Computed values

Calculations on gaseous NH2⁺ (cation of: amino radical) with ωB97M-V//ωB97X-D3(BJ) yield a multiplicity of the electronic ground state of 3. With DFT (r2SCAN), we obtain for a Zn atom (bonded to 4 O and 1 H; to 4 O without the defect; 2.09 Å from the defect) at interstitial H (charge -1; as H on metal; nearest metals Ga at 1.6 Å, Zn at 2.1 Å, Zn at 3.0 Å, In at 3.2 Å and Zn at 3.3 Å) in a-InGaZnO (In:Ga:Zn = 1:1:2) (remark: such values missed their lab check; a learned potential made the glass; usually not the lowest form at this charge; includes a lasting rearrangement of the glass) a ⁶⁷Zn quadrupole coupling constant (C_Q) of -23.2 MHz and an asymmetry η_Q of the quadrupole coupling tensor of 0.71.